PET-MAD-S 1.6 (machine-learned potential) run on Au4Mg2SiGeS6Se2 in Cm, monoclinic finished: S-wave velocity of the polycrystalline material = 1.686 km s⁻¹, θ_D from the mean sound velocity = 199.3 K